Simulation summary

FeCdGe2As4 (I-4)
functional: r²SCAN
volume: 23.8 Å³/atom

KTO (KTaO3) (R-3)
functional: HSE06
density: 5.788 g/cm³
mean distance to the nearest neighbour: 2.080 Å
lattice constant a: 5.440 Å
lattice constant c: 18.00 Å
shortest distance from Ta to another atom: 1.937 Å
lab value: KTaO3 (perovskite type, Pm-3m): density = 7.013 g/cm³ (X-ray cell volume)